{"compound": "AsFe2SbO6", "space_group": "R3m", "method": "PBE", "remark": "not the ground state", "density [g/cm³]": 4.800, "mean NN distance [Å]": 1.892, "lattice constant a [Å]": 5.674, "lattice parameter c [Å]": 15.05, "mean Fe-site bond distance (CN = 6) [Å]": 2.115}